First-principles data

Q: What does r2SCAN+rVV10 with HSE06 band edges give for InS(010) on KPrTe2(0001) (remark: 4f levels left out)?
A: The valence offset (film less substrate) is -2.14 eV and the conduction offset (film less substrate) is -1.85 eV.

Q: What does HSE06+SOC give for the InGaP (43.75% In)/GaP heterojunction (substrate: AlP(001))?
A: The electron barrier from the first layer into the second is 0.0358 eV, the hole barrier from the first layer into the second is 0.146 eV, the theoretical first layer's gap is 1.97 eV and the theoretical second layer's gap is 2.15 eV.

Task: estimate the r2SCAN+rVV10 with HSE06 band edges result for ThTe(100)/Y3Al5O12(100), coincidence cell 2 (remark: this method failed a lab check: a barrier's change between two metals on one substrate).
Answer: electron barrier 0.983 eV and hole barrier 5.26 eV

Q: What does a dielectric-dependent hybrid+SOC give for the SrSn0.25Ti0.75O3/Ba0.5Pb0.5Zr0.75Ge0.25O3 heterojunction (substrate: KTaO3(001)) (remark: this method failed a lab check: barrier for electrons)?
A: The electron barrier from the first layer into the second is 1.55 eV.

Task: estimate the r2SCAN meta-GGA result for the InAs(100)/PdSi interface.
Answer: interface energy 0.637 J/m²

Task: estimate the r2SCAN+rVV10 with HSE06 band edges result for LiTa3O8(010) on B(01-12).
Answer: valence offset (film less substrate) -3.69 eV and conduction offset (film less substrate) -0.835 eV

Q: What does HSE06 hybrid DFT give for Ga2 O6 Sr3 (I4/mmm)?
A: The least vertical distance from the electrons' band to the next, near its edge, in HSE06, up to 5 eV is 1.55 eV.

Q: What does r2SCAN+rVV10 give for V3B4(001) grown on WC(10-10)?
A: The work of separation is 7.05 J/m², the shortest distance across is 2.12 Å and the contact potential is -1.14 eV.

Q: What does HSE06+SOC give for the InGaSb (12.5% In)/AlGaSb (12.5% Al) heterojunction (substrate: GaSb(001))?
A: The electron barrier from the first layer into the second is 0.156 eV, the hole barrier from the first layer into the second is 0.107 eV, the theoretical first layer's gap is 0.453 eV and the theoretical second layer's gap is 0.716 eV.

Task: estimate the r2SCAN+rVV10 result for LiOH(001) grown on rhombohedral LaAlO3(01-12).
Answer: shortest distance across 0.994 Å

Q: What does r2SCAN+rVV10 give for RuTe2(111) grown on hexagonal MoTe2(0001)?
A: The work of separation is 0.365 J/m², the shortest distance across is 3.51 Å and the interface dipole is 0.275 eV.

Task: estimate the r2SCAN+rVV10 result for cubic SrZrO3(100) grown on MgF2(100).
Answer: work of separation 1.01 J/m², shortest distance across 2.02 Å and interface dipole -2.41 eV